Simulation summary

gas-phase reaction Ir(dmap)3 + H2O → Ir(OH)(dmap)2 + Hdmap, dmap: 1-dimethylamino-2-propoxo
functional: ωB97M-V//PBE0-D3(BJ)
remark: not checked against measurements; the saddle lies below the separated products; the barrier from the reactants' complex may be much higher
HTS − ΣH(separated reactants) at 298 K, one step: 6.0 kJ/mol
ΔG‡ (298 K, 1 bar), one step, relative to separated reactants: 45 kJ/mol
ΔG‡ (500 K, 1 bar), one step, relative to separated reactants: 75 kJ/mol
ΔG‡ (700 K, 1 bar), one step, relative to separated reactants: 106 kJ/mol

second intermediate in the aqueous cleavage of the Si-Si bond of SiF2-Si on an edge of a ten-atom cage cut from silicon and capped with H, as on a (100) face (a cluster model of silicon) by water, 3 further explicit waters, in pure water, associative path; at this point: with the bond broken and a new group on the center
functional: ωB97M-V/SMD//B3LYP-D4
intrinsic atomic orbital (IAO) charge on the Si center: 1.65 e
net atomic charge of the leaving Si from IAO population analysis: -0.37 e
Si-O Wiberg bond order (new bond): 0.78

wurtzite GaN with La on 33.3% of the cation sites, stress-free, one quasi-random Ga32La16N48 cell, single domain
functional: LDA
remark: the same calculation in r2SCAN+rVV10 missed its lab check
piezoelectric coefficient d33: 16.7 pm/V
piezoelectric coefficient d31: -11.5 pm/V
piezoelectric coefficient d15: -25.4 pm/V
film piezoelectric modulus d33,f under substrate clamping, along c: 5.36 pm/V

SiBrCl2 adsorbed on Si-terminated Mo3Si(110)
functional: rev-vdW-DF2
Bader net charge Q_ads: -0.43 e
ΔΦ (after minus before adsorption) at one adsorbate per 1.35 nm²: 0.51 eV
highest-frequency harmonic mode of the adsorbate: 483 1/cm

the reaction CHCCC* → CHC* + C2* on Mo(110)
functional: r2SCAN+rVV10//rev-vdW-DF2
remark: the same calculation in rev-vdW-DF2 missed its lab check
ETS − EIS, with the adsorbed reactant as initial state: 0.61 eV

the gas-phase reaction GeCl2(PMe3) → GeCl2 + PMe3
functional: CCSD(T)//PBE0-D3(BJ)
remark: not checked against measurements
bond dissociation energy at 298 K (as an enthalpy): 102.6 kJ/mol

amorphous InGaZnO_x (In/Ga/Zn molar ratio 1/2/1), O atom (neighbours Ga at 1.86 Å (which has 4 O), In at 2.13 Å (5 O), In at 2.23 Å (5 O), In at 2.31 Å (6 O); 2.62 Å from the defect) at an O vacancy (charge +2; the missing O was bonded to 1 In and 2 Ga; nearest metals Ga at 2.0 Å, In at 2.4 Å, Ga at 2.6 Å, Zn at 2.6 Å and In at 3.2 Å)
functional: r2SCAN
remark: not checked against measurements; a learned potential made the glass; includes a lasting rearrangement of the glass; without the cell's charged background, about 0.2 eV higher per unit of positive charge; with the core hole its sign may differ
initial-state O 1s core-level binding energy shift relative to the O average in the defect-free film: 0.44 eV
defect-induced initial-state shift in the O 1s binding energy of the same atom: 0.70 eV

N on O's site in amorphous In-Ga-Zn oxide (In:Ga:Zn = 2:1:2), at an O site originally bonded to Ga at 1.90 Å, In at 2.04 Å, In at 2.11 Å, Fermi level at the conduction band minimum, against ½N2 and ½O2
functional: r2SCAN
remark: a learned potential made the glass; not checked against measurements, and a related check on crystals missed; one site in one model
defect formation energy E^f[X^q] for q = +1: 5.34 eV
defect formation energy E^f[X^q] for q = -1: 3.83 eV

C-covered Ru(10-11) surface (atomic C adlayer), 0.93 nm² cell
functional: r2SCAN+rVV10//rev-vdW-DF2
mean energy of formation per adsorbate from CH4(g) and H2(g) at 1.1 per nm²: 0.51 eV
mean energy of formation per adsorbate from CH4(g) and H2(g) at 4.3 per nm²: 0.79 eV
mean energy of formation per adsorbate from CH4(g) and H2(g) at 5.4 per nm²: 0.96 eV
mean energy of formation per adsorbate from CH4(g) and H2(g) at 7.6 per nm²: 1.29 eV

(111) surface of silicon with every outermost atom terminated by a single hydrogen atom, etch step (*Si)Si(OH)3 → *Si(OH) + Si(OH)2(g) (Si(OH)2 leaving), 1.15 nm² cell
functional: HSE06-D3(BJ)//r2SCAN+rVV10 with a ωB97M-V cluster correction
remark: r2SCAN+rVV10 missed its lab check on barriers; a lower path may exist; the products lie above the transition state; the saddle covers only part of the step
activation energy: 1.87 eV
overall activation barrier including desorption (largest uphill energy difference from any state to a later one): 2.06 eV

electron-induced cleavage of a free WO2(OH) molecule into neutral WO2, the OH⁺ fragment ion and 2 outgoing electrons
functional: PBE0-D3(BJ)//ωB97X-D3(BJ)
remark: not checked against measurements
thermochemical reaction threshold ΔE(0 K): 18.23 eV

decomposition of surface-bound RuO3(OH) to RuO4* and H* on Ru/Si-terminated CsCl-type RuSi (110)
functional: RPBE//rev-vdW-DF2
ETS − EIS, with the adsorbed reactant as initial state: 1.75 eV